Calculated properties

Compound; Space group; Theory; Remark; Direction-averaged hole mass m_h (harmonic mean) [m_0]
LuScTaNbO8; P2; GGA-PBE; doubtful; 2.425
Y3AlO6; R3; GGA-PBE; doubtful; 2.148
MgCdCo4O8; F-43m; TASK; -; 3.669
FeC2N2Te2; C2/m; rev-vdW-DF2; -; 2.039